Simulation summary

We ran PET-OMat-S (machine-learned potential) on NiIrCoRuSi₈ (P2/m) (remark: doubtful: the cell and its end members may not have kept one structure) and found that its alloy formation enthalpy from the P2/m parent compounds RuCo₂NiSi₈ and RuIr₂NiSi₈ is -0.980 meV/atom.

We ran MS2 on a (100) slab of gamma-TaNO (18.6 Å film) (remark: doubtful: it includes the strain energy of another functional's geometry) and found that its surface energy per unit area is 1.02 J m⁻².

When the potassium lithium niobium oxide KLi₃Nb₄O₁₂ (R3) is calculated with DFT-PBEsol (remark: doubtful), the hole effective mass mh* harmonically averaged over directions is 2.884 m₀.

We ran DFT-PBEsol on the neutral S vacancy (next to 2 Mo and 1 Re) in a sheet of molybdenum rhenium sulfide MoReS₄ (36-atom cell) and found that its vertical distance between the top and bottom atoms is 3.316 Å, its avg. 1NN radial relaxation around the defect (+ outward, − inward) is 0.096 Å and its maximum host-atom displacement Δr_max is 0.278 Å.

When neutral interstitial C in Zr₂CN (P4/mmm) (32-atom cell, from the pure elements) is calculated with DFT-r2SCAN, the E_f is 4.56 eV.

When a (001) slab of Ru₃Co intermetallic (C2/m) (13.7 Å film) is calculated with DFT (LDA), the DOS within ~0.2 eV of EF is 1.352 states/eV per atom, the spin polarisation near the Fermi level is -0.22 % and the maximum spin magnetic moment on a single atom is 0.628 μ_B.

We ran DFT-r2SCAN on ordered Sn₀.₀₆₂₅Si₀.₂₅Ge₀.₆₈₇₅ (Pm) and found that its formation energy per atom is 0.04 eV atom⁻¹.

We ran DFT (LDA) on Ga₂Ag₂S₃Te (P1) and found that its theoretical VBM–CBM gap is 0.50 eV.

We ran DFT-PBEsol on Sc on the Zr site in cubic ZrMnF₆ (Fm3̄m) (1 in 4) and found that its lattice parameter a is 8.114 Å, its mean dopant–neighbour distance over the 6 closest atoms is 2.054 Å and its change in cell volume per atom is -3.518 %.

We ran HSE06+D3(BJ) on Cs5AgSe3 (P-62m) and found that its theoretical VBM–CBM gap is 1.66 eV.

When the cesium potassium silver oxide CsK₃Ag₄O₄ (Imm2) is calculated with DFT-HSE06, the theoretical VBM–CBM gap is 2.91 eV.

When the (0001) surface of corundum-type Ti2O3 (R-3c) (9.3 Å film) is calculated with DFT-PBE, the surface energy per unit area is 1.54 J m⁻².

When a sheet of WMoTe4 (Pmmn) (2 layers) is calculated with DFT-PBE, the E_vac − E_VBM is 4.04 eV.

When the (010) surface of KYAl8 (C2/m) (6.4 Å film) is calculated with DFT (LDA), the DOS within ~0.2 eV of EF is 0.377 states/eV per atom.

We ran HSE06@PBE on a (112̄0) slab of ordered ZnS₀.₅Se₀.₅ (R3m) (5.9 Å film) and found that its theoretical VBM–CBM gap is 3.15 eV.

When PbSiC2 (P3m1) is calculated with DFT-r2SCAN, the second-order elastic constant C44 is 77.50 GPa.